DFT results

r²SCAN on r²SCAN+rVV10 geometries predicts that reacted SiCl4 (split into Cl3Si (on Ir) and Cl (on Ir)) on bare Ir(111) (coverage 0.98 per nm²) (remark: other products may be lower) has a work function (WF) of the surface with the adsorbed species of 5.46 eV.